With r2SCAN+D3(BJ), we obtain for LiTaO2 (P63/mmc) a min. optical phonon freq. at Γ (imag. as negative) of 57.64 cm^-1, an average high-frequency dielectric constant of 7.376, a long-wavelength index of refraction (isotropic average) of 2.716 and a double refraction (n_e − n_o) of -1.151.
Calculations on Zr2RhGe (P21/m) with PBEsol yield a mean atomic volume of 18 Å3/atom.
Calculations on CaZn2PCl3 (Pm) (on the lattice of CaZn2PBr3) with r2SCAN yield a mean nearest-neighbour distance of 2.412 Å and a mean first-shell distance at the Cl site of 2.603 Å.
With HSE06, we obtain for HfRh2Cu (P4/mmm) (remark: without LO-TO splitting) a highest phonon wavenumber at q = 0 (without LO–TO splitting) of 217 cm^-1.
With PBEsol, we obtain for Hg5S4Se (I-4) a mean atomic volume of 26 Å3/atom.
With HSE06+D3(BJ), we obtain for GeBiTe3 (R-3) (on the lattice of SiBiTe3) a theoretical lowest direct bandgap of 0.699 eV.
With PBEsol, we obtain for W4ZnGeC2 (P-6m2) a theoretical band gap E_g of 0.0 eV.
Calculations on Cu2Al2SeS3 (C2) with HSE06 yield a mean atomic volume of 19 Å3/atom.